## Sr5V3O12I (0001) surface [P63/m]
r2SCAN results
remark: perhaps lowered by a distortion
specific surface energy: 0.62 J m-2

## KNiIn4 (021) surface [Cmcm], spin-paired calculation
r2SCAN results
remark: perhaps lowered by a distortion
specific surface energy: 0.53 J m-2

## CaMgMo2O8 [C2/m]
HSE06 results
theoretical minimum direct energy gap: 5.90 eV
volumetric mass density: 3.56 g/cm^3
energy above the convex hull of competing phases: 16 meV atom⁻¹

## Ga2SbAs [Pna21]
r2SCAN+rVV10 results
compression modulus: 64 GPa

## GdAg8Ga7O8S8 [P1]
r2SCAN results
remark: the magnetic order is undecided
magnetic moment per atom: 0.22 Bohr magnetons per atom

## LiMgAlP2 [P21/c]
r2SCAN results
volume per atom: 18.8 Å³ per atom

## K3CuTe2 [R-3c], neutral missing Cu atom, at the Cu-rich extreme
r2SCAN+rVV10 results
E_f: 0.71 eV

## Pt4CuAl [P21/m]
r2SCAN results
magnetic moment per atom: 0.00 Bohr magnetons per atom

## PrAl3C3 [P-6m2]
r2SCAN results
volumetric mass density: 4.65 g/cm^3
energy above the convex hull of competing phases: 6 meV atom⁻¹

## AlGeTe [R-3m]
HSE06 results
theoretical bandgap energy: 1.24 eV

## SbTe2 [P-3m1]
rev-vdW-DF2 results
volume per atom: 31.9 Å³ per atom

## LaCu3Ni4O12 [Im-3]
r2SCAN results
modulus of rigidity: 98 GPa
tensile modulus: 256 GPa

## orthorhombic Cu2ZnGeS4, neutral missing Zn atom, at the Zn-rich extreme
r2SCAN results
E_f: 2.03 eV

## Pt4Sn4Te3S [R3]
r2SCAN+rVV10 results
modulus of rigidity: 60 GPa
tensile modulus: 154 GPa

## SiSe2 [C2/c]
the study of doping limits (r2SCAN+rVV10, against HSE06's band edges) results
p-type Fermi-level pinning energy above the valence-band maximum: -1.00 eV
depth of the n-type pinning level below the bottom of the conduction band: -0.56 eV

## YAgScGaO5 [P31m]
HSE06 results
theoretical bandgap energy: 3.77 eV

## Li3Ti3Nb5Co8Si8 [Amm2], (021) surface, no spin
r2SCAN results
remark: may be polar
specific surface energy: 2.23 J m-2

## cubic Sc2O3
r2SCAN+rVV10 results
volumetric mass density: 3.88 g/cm^3
energy above the convex hull of competing phases: -886 meV atom⁻¹
cohesive energy: 7.31 eV per atom
experiment: density = 3.864 g/cm³ (body-centred cubic), cohesive energy = 7.07 eV per atom (heats of formation)

## Al17O21N3 (310) surface [Cm]
r2SCAN+rVV10 results
specific surface energy: 1.80 J m-2

## Y8Ta8N16H [P-6m2], spin-paired calculation
r2SCAN results
E_f: -1.55 eV per atom

## NaLiGe2N2 [P63/mmc]
r2SCAN+rVV10 results
volume per atom: 13.0 Å³ per atom

## YWB4 [Cmmm]
r2SCAN+rVV10 results
E_f: -0.64 eV per atom

## half-Heusler MgNiSb [F-43m], (111) surface, no spin
r2SCAN results
specific surface energy: 1.09 J m-2

## ZnSi3C2N2 [P-4m2]
r2SCAN results
E_f: -0.57 eV per atom